{"compound": "Mg2MnNbN4", "space_group": "P2/m", "method": "DFT-r2SCAN", "interband imaginary permittivity ε″ at 0.5 eV": 1.8, "interband imaginary permittivity ε″ at 0.75 eV": 2.2, "interband imaginary permittivity ε″ at 1 eV": 3.4, "interband imaginary permittivity ε″ at 1.25 eV": 4.9, "interband imaginary permittivity ε″ at 1.5 eV": 3.4, "interband imaginary permittivity ε″ at 2 eV": 4.0}